First-principles data

With HSE06-D3(BJ)//r²SCAN+rVV10, we obtain for the reaction N-AlEt2* + NH3 → N-AlEt(NH2)* + C2H6 (co-reactant's ligand exchange; following N-H* + AlEt3 → N-AlEt2* + C2H6; the grafted Al is bonded to one N and one NH2 of the surface) on NH2- and H-covered AlN(10-10), each outermost Al bearing one NH2 and each outermost N one H (0.93 nm² supercell) (remark: r2SCAN+rVV10 missed its lab check on barriers; a higher saddle may lie on the way) an activation energy from the adsorbed state of 1.51 eV, a transition state energy with respect to the isolated reactants of 1.09 eV and an activation energy of the reverse reaction starting from the adsorbed products of 2.00 eV.
Calculations on the reaction SiH3(NSi2H6) → SiH3* + NSi2H6* (opening one of the surface's Si-Si bonds) on Si(100)-(2×1), with one H on each dimer atom (1.18 nm² cell) with HSE06-D3(BJ)//r²SCAN+rVV10 (remark: r2SCAN+rVV10 missed its lab check on barriers) yield an activation barrier from the adsorbed state of 1.74 eV and a TS energy relative to separated reactants of 1.10 eV.
With rev-vdW-DF2//r²SCAN+rVV10, we obtain for the reaction BH3(g) → BH2* + H* (dissociative adsorption) at the two atoms of one dimer (bare Si and bare Si) on clean (001)-oriented Si0.5Ge0.5 surface with a 2×1 surface unit cell (2.46 nm² supercell) (remark: r2SCAN+rVV10 missed its lab check on barriers; one random arrangement of the alloy) an activation energy from the adsorbed state of 0.09 eV, a transition state energy with respect to the isolated reactants of -1.80 eV and a reverse barrier of 0.03 eV.
Calculations on the reaction BuNH2 → C4H10N* + H* (by N-H scission, opening one of the surface's Si-O bonds; BuNH2 = butylamine) on OH-terminated amorphous SiO2 (4.1 OH nm⁻²) (surface cell area 1.45 nm²) with ωB97M-V//r²SCAN+rVV10 (remark: r2SCAN+rVV10 missed its lab check on barriers; one patch of a glass that a learned potential made; the slab has a lower form) yield an activation barrier from the adsorbed state of 1.54 eV and a TS energy relative to separated reactants of 0.31 eV.
With ωB97M-V//r²SCAN+rVV10, we obtain for the reaction H2(g) + CH3* → H* + CH4(g) (exchange with a surface group; the molecule's H atom bonds to the surface group's C atom, and the rest of the molecule stays on the surface) at a surface Ga atom on H-passivated GaN(0001), except at the reaction site (0.75 ML H coverage, H on an adjacent Ga, 1.05 nm² surface cell) (remark: not checked against measurements) an activation energy from the adsorbed state of 1.14 eV, a transition state energy with respect to the isolated reactants of 0.87 eV, an activation energy of the reverse reaction starting from the adsorbed products of 1.40 eV and an overall energy barrier including desorption (largest rise from any state to a later one) of 1.14 eV.
Calculations on the etch step Cl2(g) → Cl (on 1 Mg) + Cl (on 1 O) (Cl2 breaking its Cl-Cl bond) on bare MgO(100) (1.41 nm² cell) with r²SCAN+rVV10 (remark: not checked against measurements; a lower path may exist) yield an activation energy from the adsorbed state of 0.89 eV, a barrier height relative to the separated reactants of 0.15 eV and a reverse barrier of 0.20 eV.
With optB88-vdW//r²SCAN+rVV10, we obtain for the reaction Ti(NMe2)4 → Ti(NMe2)3* + NMe2* (Ti(NMe2)4 = tetrakis(dimethylamido)titanium) on Mo(110) (clean surface) (surface cell area 1.12 nm²) (remark: r2SCAN+rVV10 missed its lab check on barriers) an activation barrier from the adsorbed state of 0.47 eV and a TS energy relative to separated reactants of -2.64 eV.
Calculations on the reaction H2 → H* + H* (dissociative adsorption) on clean (111) surface of Rh (0.99 nm² supercell) with r²SCAN+rVV10 (remark: this method missed its lab check on barriers; r2SCAN+rVV10's magnetism here may be an artefact) yield an activation energy from the adsorbed state of 0.01 eV, a transition state energy with respect to the isolated reactants of -0.63 eV and a reverse barrier of 0.60 eV.
Calculations on the reaction Ge-H* + MoO2Cl2 → Ge-MoO2Cl* + HCl (ligand exchange on a hydrogen-ended surface) on germanium (100)-(2×1) surface, dimer dangling bonds each saturated by one H (1.28 nm² supercell) with r²SCAN+rVV10 (remark: not checked against measurements) yield an activation energy from the adsorbed state of 1.11 eV, a transition state energy with respect to the isolated reactants of 0.64 eV, an activation energy of the reverse reaction starting from the adsorbed products of 0.45 eV and an overall energy barrier including desorption (largest rise from any state to a later one) of 1.11 eV.
Calculations on the reaction [C6H5N]H* + Ru(EtCp)(dmpd) → [C6H5N]Ru(EtCp)* + Hdmpd (Ru(EtCp)(dmpd) = (2,4-dimethylpentadienyl)(ethylcyclopentadienyl)ruthenium) at a full inhibitor layer of aniline (bound by aniline → C6H6N* + ½ H2; 4.5 per nm²), less one molecule per cell, on clean (100) surface of TiN (surface cell area 1.78 nm²) with rev-vdW-DF2//r²SCAN+rVV10 (remark: not checked against measurements; from a constrained structure, not a true saddle; its electronic state is in doubt) yield an activation barrier from the adsorbed state of 4.93 eV.
Calculations on the ligand transfer O* + COCl2 → O-COCl* + Cl*, which hands Cl to a top Ga atom (originally bonded to 3 O) on bare β-Ga2O3(010) (1.37 nm² cell) with HSE06-D3(BJ)//r²SCAN+rVV10 (remark: not checked against measurements; the surface is metastable, as it has a lower form) yield an activation energy from the adsorbed state of 0.33 eV, a TS energy relative to separated reactants of -0.60 eV, a reverse barrier of 2.45 eV and an overall activation energy, taken as the largest climb from any state to a later one of 0.33 eV.
With optB88-vdW//r²SCAN+rVV10, we obtain for the reaction HfCp(NMe2)3 → Hf(C5H5)(NMe2)2* + NMe2* (HfCp(NMe2)3 = (cyclopentadienyl)tris(dimethylamido)hafnium) at a full inhibitor layer of CF3COOH (bound by CF3COOH → C2O2F3* + ½ H2; 6.1 per nm²), less one molecule per cell, on Cu(111) (clean surface) (surface cell area 1.48 nm²) (remark: not checked against measurements; a surface atom is drawn up, over an unknown barrier; from a constrained structure, not a true saddle; the adsorbed precursor is ionized, so this holds only at about one per cell; the inhibitors move aside, over an unknown barrier) an activation barrier from the adsorbed state of 1.42 eV.